Computed values

Mo₂BC (molybdenum boron carbide) (Cmcm, orthorhombic), (001) facet, 9.1 Å thick layer by hybrid DFT (HSE06) => calculated band gap 0.0 eV; vs expt.: bulk Mo2BC (Cmcm): band gap = 0 eV (a metal, no gap)
Zr₂Sn (I4/mcm, tetragonal) by DFT (r2SCAN) => calculated band gap 0.0 eV
La₃Zn₂(101) surface (I4/mmm, tetragonal), 11.0 Å thick layer by hybrid DFT (HSE06) => calculated band gap 0.0 eV
Pt3AgCu4 (Pmm2) by HSE03 => calculated band gap 0.0 eV
LaRuFeP₂(100) surface (I4̄m2, tetragonal), 9.8 Å thick layer by HISS => calculated band gap 0.0 eV
MgYCu₂(110) surface (Fm3̄m, cubic), 4.6 Å thick layer by DFT (PBEsol) => calculated band gap 0.0 eV
Ta₅Rh₄Pt(110) surface (P4/mmm, tetragonal), 6.0 Å thick layer by hybrid DFT (HSE06) => calculated band gap 0.0 eV
YAgSeTe (C2/m, monoclinic) by DFT (LDA) => calculated band gap 1.5 eV
K₂Na₂HgAs₂(112̄0) surface (R3̄m, rhombohedral), 13.3 Å thick layer by HISS => calculated band gap 1.2 eV
LaTeO₄F(110) surface (C2/m, monoclinic), 11.8 Å thick layer by r2SCAN+D3(BJ)-ATM => calculated band gap 3.8 eV
Ca₃Ga₄Si₂ (C2/m, monoclinic) by HISS => calculated band gap 0.0 eV
NiAgAl₃(112̄0) surface (R3m, rhombohedral), 7.1 Å thick layer by hybrid DFT (HSE06) => calculated band gap 0.0 eV